First-principles data

Formula & Symmetry & Method & Magnetization M [μ_B/atom] \\
\hline
La3Pd4Si4 & Immm & DFT-r2SCAN & 0.0 \\